DFT results

trigonal ordered Hg0.5Zn0.5S(11-20) [No. 156], 4.0 Å film by rev-vdW-DF2 -> ionization energy 6.25 eV
monoclinic ordered W0.5Mo0.5O2Br2 [No. 6], 2D sheet, 1 layer by HSE06@PBE -> ionization energy 7.60 eV